Calculated properties

Q: What does r²SCAN give for Y3Mg3Cu2Ga (P-62m)?
A: The nearest neighbours (Mg–Ga) is 2.75 Å, the nearest neighbours (Mg–Cu) is 2.86 Å and the nearest neighbours (Y–Cu) is 3.03 Å.